First-principles data

## NbCuSi2 [P4/nmm, tetragonal]
r²SCAN results
shear modulus: 115 GPa
Young's modulus: 283 GPa